Simulation summary

Si(100)-(2×1) with H-Si-Si-H surface dimers, reaction Si-H* + B2H6 → Si-B2H5* + H2 (ligand exchange on a hydrogen-ended surface), lateral cell area of 1.18 nm² | transition-state theory on r²SCAN+rVV10 (remark: not checked against measurements; other bonds change too) | log10 r (r in s⁻¹ per free site), from the gas phase at 1 Torr and 100 °C -13.1 | log10 r (r in s⁻¹ per free site), from the gas phase at 1 Torr and 200 °C -9.7 | log10 r (r in s⁻¹ per free site), from the gas phase at 1 Torr and 300 °C -7.5 | log10 r (r in s⁻¹ per free site), from the gas phase at 1 Torr and 400 °C -5.9 | log10 of the rate coefficient in s⁻¹ for crossing the barrier out of the adsorbed state at 100 °C -4.9 | log10 of the rate coefficient in s⁻¹ for crossing the barrier out of the adsorbed state at 200 °C -1.3
α-cristobalite SiO2(101) surface with a single-silanol density of 4.9 nm⁻², reaction Mo(CO)6 → Mo(CO)5* + CO (neutral ligand's displacement), lateral cell area of 1.63 nm² | transition-state theory on ωB97M-V//r²SCAN+rVV10 (remark: not checked against measurements) | log10 r (r in s⁻¹ per free site), from the gas phase at 1 Torr and 100 °C -9.9 | log10 r (r in s⁻¹ per free site), from the gas phase at 1 Torr and 200 °C -7.6 | log10 r (r in s⁻¹ per free site), from the gas phase at 1 Torr and 300 °C -6.1 | log10 r (r in s⁻¹ per free site), from the gas phase at 1 Torr and 400 °C -5.0 | log10 of the rate coefficient in s⁻¹ for crossing the barrier out of the adsorbed state at 100 °C -4.9 | log10 of the rate coefficient in s⁻¹ for crossing the barrier out of the adsorbed state at 200 °C -1.1